Computed values

With r2SCAN, we obtain for monoclinic ordered Sb2S0.5Se2.5 (space group C2/m) a mean distance from the Sb site to its 6 nearest neighbours of 2.906 Å.

Calculations on Mg6RhPt5 (space group Cmmm) (-4.5% uniaxial strain along [010]) with r2SCAN yield a longest distance from Mg to its first shell of neighbours of 3.510 Å and a mean transverse strain of 2.334 %.